Computed values

phosphorene/PbFI vdW heterojunction
functional: r²SCAN+rVV10 with HSE06 band edges
remark: this method failed a lab check: barrier for holes
hole barrier from the lower sheet into the upper: -1.586 eV

HfSe3 on PtO2
functional: r²SCAN+rVV10 with HSE06 band edges
remark: this method failed a lab check: barrier for holes
hole barrier from the lower sheet into the upper: -2.357 eV

PbBi2Te4/In2Se3-oct vdW heterojunction
functional: r²SCAN+rVV10 with HSE06 band edges
remark: this method failed a lab check: barrier for holes
hole barrier from the lower sheet into the upper: -1.181 eV

ZrSeS on Bi2Te3
functional: r²SCAN+rVV10 with HSE06 band edges
remark: this method failed a lab check: barrier for holes
hole barrier from the lower sheet into the upper: 0.530 eV

SnSe2/MoSe2 vdW heterojunction
functional: r²SCAN+rVV10 with HSE06 band edges
remark: this method failed a lab check: barrier for holes
hole barrier from the lower sheet into the upper: 0.866 eV